| Crystal | Space group | Functional | Remark | Magnetic moment [μB/atom] |
|---|---|---|---|---|
| IrInSn | P4/nmm | DFT-PBEsol | - | 0.00 |
| monoclinic Ba2GeS4 | P2_1/m | r2SCAN+rVV10 | - | 0.00 |
| CrGa4 | Im-3m | DFT-r2SCAN | - | 0.00 |
| orthorhombic Zn2TaN3 | Cmc2_1 | HSE06+D3 | - | 0.00 |
| BaSi2O5 | Pmn21 | DFT-r2SCAN | - | 0.00 |
| LiCu2I3 | Cmc21 | r2SCAN+rVV10 | - | 0.00 |
| tetragonal LiBeP | P4/nmm | DFT-r2SCAN | - | 0.00 |
| tetragonal YBi2O4Br | P4/mmm | DFT-r2SCAN | - | 0.00 |
| hexagonal Y2B2Cl | P-6m2 | DFT-r2SCAN | - | 0.00 |
| cubic Cs2PdF6 | Fm-3m | DFT-r2SCAN | - | 0.00 |
| tetragonal TbW2Si2C | P4/mmm | DFT-r2SCAN | 4f moments left out | 0.00 |
| SrMgGeO4 | Pnma | DFT-r2SCAN | - | 0.00 |
| full-Heusler YPd2Sb | - | DFT-PBEsol | - | 0.00 |
| monoclinic CsRb3Zn2O3(O2) | Cm | DFT-r2SCAN | - | 0.00 |
| rhombohedral Nb3Rh17 | R-3m | DFT-PBE | - | 0.00 |
| monoclinic Sr3Sn4Se7 | P2_1/c | r2SCAN+rVV10 | - | 0.00 |
| hexagonal ThRhP | P-6m2 | DFT-r2SCAN | - | 0.00 |
| YHS | P213 | r2SCAN+D4 | - | 0.00 |
| LaRh2P2 | P4/nmm | DFT-r2SCAN | - | 0.00 |
| ferroelectric LiNbO3 | - | r2SCAN+rVV10 | - | 0.00 |
| orthorhombic PbHfS3 | Pnma | DFT-r2SCAN | - | 0.00 |
| KAcTe2 | Fm-3m | r2SCAN+rVV10 | - | 0.00 |
| orthorhombic K3PO4 | Pmmn | DFT-r2SCAN | - | 0.00 |
| Ba2AuI2 | R-3m | vdW-DF3-opt2 | - | 0.00 |
| Ca4AsCl5 | Immm | r2SCAN+rVV10 | - | 0.00 |
| tetragonal AcCo2As2 | I4/mmm | DFT-r2SCAN | the magnetic order is undecided | 0.40 |
| orthorhombic Ba2Cu7S6 | Amm2 | DFT-r2SCAN | - | 0.00 |
| tetragonal AcMg2Pd2 | P4/nmm | DFT-r2SCAN | - | 0.00 |
| rhombohedral (H3O)Br | R3m | DFT-r2SCAN | - | 0.00 |
| alpha-NaVO3 | C2/c | DFT-r2SCAN | - | 0.00 |
| Ag2SiSe3 | C2/m | r2SCAN+rVV10 | - | 0.00 |
| BaSn2IF5 | Pmma | r2SCAN+rVV10 | - | 0.00 |